{"formula": "I-42d CdGeAs2 (100)/C2/m Al2O3 (100)", "xc": "r2SCAN+rVV10 with HSE06 band edges", "valence offset (film less substrate) [eV]": 3.98, "conduction offset (film less substrate) [eV]": -2.21}
{"formula": "Al3Sc (111)/SiO2 (001) (α-cristobalite type) interface", "xc": "r2SCAN+rVV10", "spacing [Å]": 1.30}
{"formula": "Cu (001)/Al2O3 (01−12) (corundum type) interface", "experiment": "Cu on Al2O3 (α): work of adhesion 0.475 J/m² (solid metal, hydrogen atmosphere, high temperature, contact angle)", "xc": "r2SCAN+rVV10", "remark": "this method failed a lab check: a work of adhesion's change between two substrates", "work of separation [J/m²]": 1.16, "work of adhesion (at most twice the metal's surface energy) [J/m²]": 1.16, "contact angle [degrees]": 115}
{"formula": "ZnS0.0625Se0.9375/Ge interface on a (110) GaAs substrate", "xc": "HSE06 with spin–orbit coupling", "remark": "this method failed a lab check: barrier for electrons", "electron barrier from the first layer into the second [eV]": -0.038}
{"formula": "Fd-3m SrPd2 (111) on Pm-3m Ni3Si (111)", "xc": "r2SCAN+rVV10", "work of separation [J/m²]": 2.37, "shortest distance across [Å]": 2.41, "contact potential [eV]": -2.32}
{"formula": "Pnma GeSe (001)/F-43m LuNiSb (110)", "xc": "r2SCAN+rVV10 with HSE06 band edges", "valence offset (film less substrate) [eV]": -0.83, "conduction offset (film less substrate) [eV]": 0.16}
{"formula": "amorphous Ta0.7Si0.3O1.43N0.61 on top of InAlAs2", "xc": "dielectric-dependent PBE0", "remark": "a learned potential made the glass; this method failed its lab check", "computed insulator gap [eV]": 4.333}
{"formula": "I4/mmm TiGa3 (101) on I4/mmm Sr4P2O (001)", "xc": "r2SCAN+rVV10", "remark": "this method failed a lab check: work of separation", "work of separation [J/m²]": 1.23}
{"formula": "Cmc21 Al4CO4 (110) on P-31m CaSb2O6 (11-20)", "xc": "r2SCAN+rVV10", "work of separation [J/m²]": 2.30, "shortest distance across [Å]": 1.79, "interface dipole [eV]": -0.16}
{"formula": "vertical WSi2N4/MoTeS heterostructure of monolayers", "xc": "r2SCAN+rVV10", "binding energy [meV/Å²]": 19.71, "spacing [Å]": 3.304, "interface dipole [eV]": -0.124}
{"formula": "amorphous Hf2Nb2O9 on top of 4H-SiC", "xc": "dielectric-dependent PBE0", "remark": "a learned potential made the glass", "computed insulator gap [eV]": 5.486}
{"formula": "β-Ga2O3 (100)/Ca interface", "xc": "r2SCAN with HSE06 band edges", "remark": "this method failed its lab check", "electron barrier [eV]": 0.12, "hole barrier [eV]": 4.06}